{"compound": "AgCuAs2S2", "space_group": "Pmn21, no. 31", "system": "-1% uniaxial strain along [100]", "method": "DFT-PBEsol", "near-Fermi-level density of states (DOS, window half-width ≈ 0.4 eV) [states/eV per atom]": 0.089, "E_strain [meV/atom]": 0.376, "σ (uniaxial, tension positive) [GPa]": -0.559}
{"compound": "TiV2NbO8", "space_group": "Cmmm", "system": "+2.4% biaxial strain in the (100) plane", "method": "DFT (LDA)", "near-Fermi-level density of states (DOS, window half-width ≈ 0.4 eV) [states/eV per atom]": 0.483, "spin polarisation near the Fermi level [%]": 91.70, "maximum local spin moment [μB]": 1.341}
{"compound": "TaMo3Se8", "space_group": "P-6m2, no. 187", "method": "DFT-PBE", "remark": "doubtful", "near-Fermi-level density of states (DOS, window half-width ≈ 0.4 eV) [states/eV per atom]": 0.199}
{"compound": "HfZrTi4N6", "space_group": "C2/m", "method": "r2SCAN+SOC", "near-Fermi-level density of states (DOS, window half-width ≈ 0.4 eV) [states/eV per atom]": 0.370}
{"compound": "HfTi2VO8", "space_group": "P2, no. 3", "system": "+2% uniaxial strain along [010], other dimensions held", "method": "DFT (LDA)", "remark": "doubtful", "near-Fermi-level density of states (DOS, window half-width ≈ 0.4 eV) [states/eV per atom]": 0.279, "spin polarisation near the Fermi level [%]": 80.82}
{"compound": "Fe7Co4Ni3", "space_group": "P4/mmm, no. 123", "system": "+1% uniaxial strain along [001]", "method": "DFT-PBE", "near-Fermi-level density of states (DOS, window half-width ≈ 0.4 eV) [states/eV per atom]": 0.941, "spin polarisation near the Fermi level [%]": -61.48, "maximum local spin moment [μB]": 2.783, "E_strain [meV/atom]": 0.203, "σ (uniaxial, tension positive) [GPa]": 0.395}
{"compound": "TlTi5Se8", "space_group": "C2/m, no. 12", "system": "at 1 GPa", "method": "DFT (LDA)", "near-Fermi-level density of states (DOS, window half-width ≈ 0.4 eV) [states/eV per atom]": 0.639}
{"compound": "RuNb2CN2", "space_group": "C2/m, no. 12", "system": "at 8 GPa", "method": "SCAN", "near-Fermi-level density of states (DOS, window half-width ≈ 0.4 eV) [states/eV per atom]": 0.394}
{"compound": "CoGa3", "space_group": "P42/mnm, no. 136", "system": "+2% uniaxial strain along [100]", "method": "PW91", "near-Fermi-level density of states (DOS, window half-width ≈ 0.4 eV) [states/eV per atom]": 0.403}
{"compound": "Ca3NiReSe7", "space_group": "I4mm, no. 107", "method": "DFT-r2SCAN", "near-Fermi-level density of states (DOS, window half-width ≈ 0.4 eV) [states/eV per atom]": 0.536}
{"compound": "AlB3N4", "space_group": "P-6m2, no. 187", "system": "at 2 GPa", "method": "rev-vdW-DF2", "near-Fermi-level density of states (DOS, window half-width ≈ 0.4 eV) [states/eV per atom]": 0.152}
{"compound": "ZrTi6N7", "space_group": "C2/m, no. 12", "system": "+1.6% biaxial strain in the (001) plane", "method": "SCAN", "near-Fermi-level density of states (DOS, window half-width ≈ 0.4 eV) [states/eV per atom]": 0.417}
{"compound": "V4AlC3 MAX phase", "method": "DFT-PBE", "near-Fermi-level density of states (DOS, window half-width ≈ 0.4 eV) [states/eV per atom]": 0.411}
{"compound": "VCo2NiSi2", "space_group": "Pmc21, no. 26", "method": "DFT-PBEsol", "near-Fermi-level density of states (DOS, window half-width ≈ 0.4 eV) [states/eV per atom]": 0.960, "spin polarisation near the Fermi level [%]": 14.41, "maximum local spin moment [μB]": 0.741}
{"compound": "Pd4PbSi", "space_group": "Pmmn, no. 59", "system": "on the lattice of Pd4GeSi", "method": "WC", "near-Fermi-level density of states (DOS, window half-width ≈ 0.4 eV) [states/eV per atom]": 0.412}
{"compound": "ordered Hf0.5Zr0.5Se1.5Te0.5", "space_group": "P21/m, no. 11", "method": "PBE+D3(BJ)", "near-Fermi-level density of states (DOS, window half-width ≈ 0.4 eV) [states/eV per atom]": 0.201}